According to RPBE, Hf-doped Σ5 (001) twist grain boundary in bcc Mo (1 solute atom per 0.99 nm²) (remark: only its sign in r2SCAN was checked against measurements) has a Rice-Wang strengthening energy per solute atom (positive = strengthening, negative = embrittling), solute in its most stable site on either fracture surface of -0.32 eV.